First-principles data

Task: estimate the r2SCAN meta-GGA result for the orthorhombic BaInP (100) surface (Pnma) (thickness t = 15.2 Å).
Answer: mean density of states in a window of roughly ±0.2 eV centred on E_F 0.390 states/eV per atom

Q: What does DFT (PBEsol) give for the (11-20) surface of SrPtAl2 (R-3m) (6.5 Å film) (remark: doubtful)?
A: The mean density of states in a window of roughly ±0.2 eV centred on E_F is 0.864 states/eV per atom.

Task: estimate the DFT-LDA result for the tetragonal AuAl8 (110) surface (I4/mmm) (thickness t = 12.0 Å) (remark: doubtful).
Answer: mean density of states in a window of roughly ±0.2 eV centred on E_F 0.380 states/eV per atom

Task: estimate the DFT-LDA result for CoAuAgSn2 (P3m1).
Answer: mean density of states in a window of roughly ±0.2 eV centred on E_F 0.453 states/eV per atom and max. atomic spin moment m_s 0.002 Bohr magnetons